[r2SCAN] Sr4Al2Ge2AsP in Pm: mean shortest distance from P to any other atom = 2.276 Å, mean shortest distance from As to any other atom = 2.364 Å
[HSE06] In2Al2BAs3P2 in Cm: mean shortest distance from P to any other atom = 2.114 Å, mean shortest distance from As to any other atom = 2.312 Å
[r2SCAN] Ba2CPNBr2 in Cm (remark: doubtful): mean shortest distance from P to any other atom = 1.674 Å